Calculated properties

F-terminated monoclinic HfO₂(001) (7.6 bridging F/nm²), surface Hf atom (bonded to 4 O and 2 F, and to F of the adsorbate; 1.0 Å below the adsorbate-free surface's top heavy atom) beside intact adsorbed SiF4, coverage = 0.95/nm2 / PBEsol ΔSCF on r2SCAN+rVV10 geometries (remark: its lab check passed, but had no case like this; one of several forms of this termination; the surface is metastable, as it has a lower form; its calibration, in a metal, may not carry over; at best metastable, as a reacted form is lower; less sure for a transition metal in a compound) / Hf 4f7/2 BE (vs. E_vac of the adsorbate-free surface, one-point calibration to experiment): 22.97 eV